Calculated properties

crystal & system & functional & remark & out-of-plane polar cation-anion offset in cation plane 13 [Å] & out-of-plane polar cation-anion offset in cation plane 14 [Å] & out-of-plane polar cation-anion offset in cation plane 15 [Å] & out-of-plane polar cation-anion offset in cation plane 16 [Å] & out-of-plane polar cation-anion offset in cation plane 17 [Å] \\
\hline
metal-ferroelectric-metal stack of (001)-oriented P4mm PbTiO3 and Pt(001) electrodes at zero bias & 17 cation planes thick, ending in TiO2, fcc Pt strained to fit the film, abrupt single-domain model, with Sn in place of all the outermost cations at its top interface, polarized toward the top interface, planes counted from the interface that the polarization points away from & r2SCAN+rVV10 & not checked against measurements & 0.40 & 0.60 & 0.40 & 0.63 & 0.79 \\
a shorted capacitor of tetragonal (P4mm) BaTiO3 (001) between RuO2-ended SrRuO3(001) electrodes & 17 cation planes thick, ending in BaO, cubic perovskite SrRuO3 strained to fit the film, abrupt single-domain model, with Pb in place of all the outermost cations at its top interface, polarized away from the top interface, planes counted from the interface that the polarization points away from & r2SCAN+rVV10 & not checked against measurements & 0.08 & 0.10 & 0.08 & 0.09 & 0.11 \\
a shorted capacitor of tetragonal (P4mm) PbZr0.5Ti0.5O3 (001) between Cu(001) electrodes & 17 cation planes thick, ending in PbO, ordered alloy, fcc Cu strained to fit the film, single domain, planes counted from the interface that the polarization points away from & r2SCAN+rVV10 & not checked against measurements; an interface reacted & 0.48 & 0.36 & 0.47 & 0.36 & 0.58 \\